## Ge4SeS3 (P-1), Nb on Ge's site, an ordered alloy, on the 2i site with 3 S neighbours at a mean 2.44 Å
r2SCAN+rVV10 results
Bader charge of the Nb atom (defect charge +2): 1.71 e
Bader charge of the Nb atom (defect charge +1): 1.54 e
Bader charge of the Nb atom (defect charge 0): 1.35 e
Bader charge of the Nb atom (defect charge -1): 1.29 e
Bader charge of the Nb atom (defect charge -2): 1.24 e

## InAl7N8 (Cm), Nb on Al's site, an ordered alloy, on the 4b site with 4 N neighbours at a mean 1.90 Å
r2SCAN results
Bader charge of the Nb atom (defect charge +2): 2.41 e
Bader charge of the Nb atom (defect charge +1): 2.08 e
Bader charge of the Nb atom (defect charge 0): 1.71 e